{"compound": "Hf1 Pb1 S3", "space_group": "Pnma", "method": "a photodiode's simulation (drift-diffusion, with HSE06's gap and AMSET on r2SCAN's bands)", "photodiode bandwidth [GHz]": 1.26, "bandwidth-efficiency product [GHz]": 1.26, "saturation current density [A/cm²]": 164.2, "quantum efficiency at 355 nm [%]": 100}
{"compound": "TiFePd6", "space_group": "P4/mmm", "system": "(112) surface", "method": "r2SCAN+rVV10", "surface energy [J/m2]": 2.07}
{"compound": "KLaNb2O7", "space_group": "Amm2", "method": "r2SCAN+rVV10", "volume [Å³/atom]": 15.0}
{"compound": "In1 Se6 Y3", "space_group": "R3", "method": "strained cells' levels (r2SCAN, without spin-orbit coupling)", "electrons' deformation potential [eV]": 0.8}
{"compound": "CoCuAl3", "space_group": "P3m1", "system": "spin-orbit: if heavy", "method": "r2SCAN meta-GGA", "phonon-limited resistivity at 300 K along the best direction in r2SCAN, with any correction for spin-orbit coupling [μΩ cm]": 5.78, "ratio of the highest to the lowest resistivity by direction in r2SCAN, with any correction for spin-orbit coupling": 1.63, "phonon-limited resistivity at 77 K by Ziman's formula in r2SCAN, with any correction for spin-orbit coupling [μΩ cm]": 0.52, "rise of the phonon-limited resistivity with temperature at 300 K [% per K]": 0.414, "Drude lifetime of the electrons at 300 K in r2SCAN, with any correction for spin-orbit coupling [fs]": 32.9, "plasma energy in r2SCAN, with any correction for spin-orbit coupling [eV]": 4.74}
{"compound": "ordered AlSb0.75As0.25", "space_group": "P-43m", "method": "Boltzmann equation in r2SCAN+rVV10", "share of the lattice thermal conductivity that is tunnelling between modes at 300 K by the Boltzmann equation in r2SCAN [%]": 0.48, "ratio of the best direction's lattice thermal conductivity to the worst's at 300 K by the Boltzmann equation in r2SCAN": 1.00, "lattice thermal conductivity in its worst direction at 300 K by the Boltzmann equation in r2SCAN [W/(m K)]": 43.72, "mean width of the phonons, as a share of their frequency, at 300 K by the Boltzmann equation in r2SCAN [%]": 0.27, "mean lattice thermal conductivity in r2SCAN with dispersion forces at 300 K [W/(m K)]": 43.7}
{"compound": "As1 Cu3 Se4", "space_group": "Pmn2_1", "experimental value": "As1 Cu3 Se4 (I-42m): band gap 0.88 eV (298 K)", "method": "HSE06 hybrid DFT", "computed band gap [eV]": 0.16}
{"compound": "Sr2CoWO6", "space_group": "C2/m", "method": "Meep, on r2SCAN+U with the gap of HSE06", "wire-grid extinction ratio at 248 nm [dB]": 12.4, "wire-grid transmittance at 248 nm [%]": 64}
{"compound": "HfF4", "space_group": "P42/m", "method": "r2SCAN0", "net magnetic moment [μB/atom]": 0.00}
{"compound": "L21 Co2MnAl", "method": "r2SCAN meta-GGA", "shear modulus [GPa]": 118, "Young's modulus [GPa]": 295}
{"compound": "C2 Sc1 W1(001)", "space_group": "I4_1/amd", "method": "r2SCAN meta-GGA", "work function [eV]": 3.75}
{"compound": "Au1 I2", "space_group": "C2/m", "method": "the Boltzmann equation for a metal (on r2SCAN's electron-phonon coupling, with PBEsol's spin-orbit correction)", "remark": "relaxed again to a volume 8% larger than its try's", "mean free path of electrons at 300 K in r2SCAN, with any correction for spin-orbit coupling [nm]": 2.5, "phonon-limited resistivity at 300 K in r2SCAN, with any correction for spin-orbit coupling [μΩ cm]": 102.40}